Calculated properties

Ga2AlN3 (R3), Si_Ga center (site 2 of 2), 1 out of 16 / r²SCAN / energy of substitution: 1.0 eV
Ge4STeSe2 (Pm) / r2SCAN+rVV10 / volume: 24 A^3/atom
BaSrHf2O6 (I-42m) / PBE / volume: 14 A^3/atom
Nb4CN2 (I-4m2), V_N (q = 0) center (site 1 of 2), 35-atom supercell, elemental reference states / PBEsol / formation enthalpy: 2.4 eV
Mg3Zn2O5 (Immm), (001) surface, 22.5 Å film / MACE-MPA-0 (machine-learned potential) / surface energy γ: 1.9 J m-2
SrSnP, (100) slab, approximately 9 Å thick, indexed in the ordered unit cell, with Cd on the outermost Sn sites / PBEsol / workfunction: 3.7 eV
Mg3Hg2S2Te3 (Cm) / SevenNet-0 (machine-learned potential) / E_f: -0.7 eV per atom
Y2Fe3CoB4 (C222) / MACE-MPA-0 (machine-learned potential) / polycrystalline shear wave velocity: 3.846 km/s / Θ_D (elastic): 550.5 K